First-principles data

The (101) surface of Ni4 Pt1 Sc5 (P4/mmm, #123) (9.3 Å thick) was studied in DFT-r2SCAN, where its near-Fermi-level density of states (DOS, window half-width ≈ 0.2 eV) equals 0.728 states/eV per atom.
Within DFT-HSE06, a (100) film of BaAg2Ge2 (about 9 Å thick, with Cu for the outermost Ag) is found to have a near-Fermi-level density of states (DOS, window half-width ≈ 0.2 eV) of 0.341 states/eV per atom.
The (11-20) surface of Au1 Pd3 Sn6 (R-3m, #166) (4.4 Å thick) was studied in DFT-HSE06, where its near-Fermi-level density of states (DOS, window half-width ≈ 0.2 eV) equals 0.426 states/eV per atom.
Within optB88-vdW, Hf4Sb2AsP (P-3m1) is found to have a near-Fermi-level density of states (DOS, window half-width ≈ 0.2 eV) of 0.224 states/eV per atom.
Within DFT-HSE06, Ba1 Ga3 (P63/mmc, #194) is found to have a near-Fermi-level density of states (DOS, window half-width ≈ 0.2 eV) of 0.517 states/eV per atom.
Cu1 Ge1 U1 (P-6m2, #187) was studied in DFT-HSE06, where its near-Fermi-level density of states (DOS, window half-width ≈ 0.2 eV) equals 0.330 states/eV per atom, its spin polarisation near the Fermi level equals -22.70 % and its max. atomic spin moment m_s equals 2.192 μB.
Within WC, the (0001) surface of Ba3CrN3 (P63/m) (8.1 Å film) is found to have a near-Fermi-level density of states (DOS, window half-width ≈ 0.2 eV) of 0.395 states/eV per atom.
The (100) surface of Ca1 Ga1 Ge1 Pd2 (P4/nmm, #129) (8.3 Å thick) was studied in r²SCAN+rVV10+SOC, where its near-Fermi-level density of states (DOS, window half-width ≈ 0.2 eV) equals 0.521 states/eV per atom.
The (100) surface of Al1 In8 (I4/mmm, #139) (15.2 Å thick) was studied in DFT-r2SCAN (remark: doubtful), where its near-Fermi-level density of states (DOS, window half-width ≈ 0.2 eV) equals 0.455 states/eV per atom.
Within DFT-r2SCAN, Au1 In3 (Pmmn, #59) (remark: doubtful) is found to have a near-Fermi-level density of states (DOS, window half-width ≈ 0.2 eV) of 0.405 states/eV per atom.
A (100) film of Ca2 Ge1 Ni2 (ca. 9 Å thick, in the ordered crystal's own setting, outermost Ca sites occupied by Li) was studied in vdW-DF-cx, where its near-Fermi-level density of states (DOS, window half-width ≈ 0.2 eV) equals 0.682 states/eV per atom.
The (001) surface of Ge6 Nb1 Ti2 (C222, #21) (13.5 Å thick) was studied in vdW-DF2, where its near-Fermi-level density of states (DOS, window half-width ≈ 0.2 eV) equals 0.707 states/eV per atom.
Within DFT-PBEsol, a (001) film of Ni1 Ti3 (≈8 Å thick, Ni → Fe substitution at the outermost Ni sites) is found to have a near-Fermi-level density of states (DOS, window half-width ≈ 0.2 eV) of 1.298 states/eV per atom.
Within DFT-r2SCAN, the (010) surface of Hf1 Ni1 Si2 Ta1 (C2/m, #12) (3.8 Å thick) is found to have a near-Fermi-level density of states (DOS, window half-width ≈ 0.2 eV) of 0.443 states/eV per atom.
Within rVV10, a sheet of Zr2TiSnTe8 (P2/m) (1 layer) is found to have a near-Fermi-level density of states (DOS, window half-width ≈ 0.2 eV) of 0.348 states/eV per atom.
The (100) surface of F2 O2 Rb1 (C2/m, #12) (13.3 Å thick) was studied in DFT-PBEsol, where its near-Fermi-level density of states (DOS, window half-width ≈ 0.2 eV) equals 0.245 states/eV per atom.